Compound; Space group; Method; Result
LiAgMgZn3Al2O8; P1; the study of doping limits (r2SCAN, against HSE06's band edges); "p-type pinning level E_pin − E_VBM 1.19 eV; CBM energy minus n-type Fermi-level pinning energy 1.28 eV; minimum of the electron and hole doping limits 1.19 eV"
BiLiNaSbSe₄; P2/m, no. 10; G0W0 from r2SCAN (with r2SCAN's spin-orbit coupling added); "minimum vertical band gap from one-shot GW with spin-orbit coupling 1.30 eV; calculated G₀W₀+SOC gap difference Eg(direct) − Eg(fundamental) 0.08 eV"
LaRhSi₃; I4mm, no. 107; r²SCAN; "rigidity modulus 66 GPa; Young's modulus of elasticity 167 GPa"
B₆Os₅; P6₃/mmc, no. 194; r²SCAN; "rigidity modulus 229 GPa; Young's modulus of elasticity 567 GPa"